{"formula": "NbSiAs", "sg": "P4/nmm", "case": "vanadium dopant on a niobium site, substitution level 1/8", "xc": "r²SCAN+rVV10", "remark": "doubtful: it includes the strain energy of another functional's geometry", "energy of substitution [eV]": 0.75}
{"formula": "wurtzite gallium nitride", "case": "(10-10)-oriented surface, 11.2 Å thin film", "xc": "PBE", "surface energy γ [J m-2]": 1.56}
{"formula": "cobalt(II) iodide", "sg": "P-3m1", "case": "free-standing 2D crystal, thickness 1 layer", "xc": "rev-vdW-DF2", "enthalpy of formation [eV per atom]": -0.25}
{"formula": "HfPtSe4", "sg": "P-3m1", "case": "Br substituting for Se (next to 3 Pt), 1 in 16", "xc": "r²SCAN+rVV10", "remark": "doubtful", "density of states within about 0.4 eV of the Fermi energy [states/eV per atom]": 0.206}
{"formula": "Al3As2Sb", "sg": "Imm2", "case": "(010)-oriented surface, 12.5 Å thin film", "xc": "PW91", "E_vac − E_CBM [eV]": 4.27}
{"formula": "HfN", "sg": "P63/mmc", "case": "(10-10) surface, 8.2 Å film", "xc": "PBEsol", "density of states within about 0.2 eV of the Fermi energy [states/eV per atom]": 0.333}
{"formula": "GeBi2I2", "sg": "R-3m", "xc": "LDA", "remark": "without LO-TO splitting", "maximum zone-center phonon frequency (no LO-TO splitting) [cm⁻¹]": 152}
{"formula": "MnFe2Co", "sg": "P4mm", "case": "(110)-oriented surface, 6.0 Å thin film", "xc": "r2SCAN", "density of states within about 0.2 eV of the Fermi energy [states/eV per atom]": 0.808, "spin polarization near the Fermi level [%]": -55.66, "largest single-site spin moment (m_max) [μ_B]": 3.730}
{"formula": "tin", "sg": "P6_3/mmc", "case": "(0001)-oriented surface, hydrogen-terminated film, 3.8 Å thick", "xc": "r2SCAN", "ionisation energy [eV]": 5.06}
{"formula": "γ′-Co3Al", "case": "(111)-oriented surface, 8.1 Å thin film", "xc": "PBE", "remark": "doubtful: it includes the strain energy of another functional's geometry", "surface energy γ [J m-2]": 1.73}
{"formula": "rock-salt zirconium nitride", "case": "(001)-oriented surface, 9.2 Å thin film", "experiment": "ZrN (Fm-3m): work function = 3.9 eV", "xc": "PBE", "work function φ [eV]": 2.18}
{"formula": "chalcopyrite zinc tin arsenide", "case": "(110)-oriented surface, 10.3 Å thin film", "experiment": "bulk ZnSnAs2 (chalcopyrite, I-42d): band gap = 0.73 eV (at Γ)", "xc": "PBEsol", "calculated Eg [eV]": 0.25}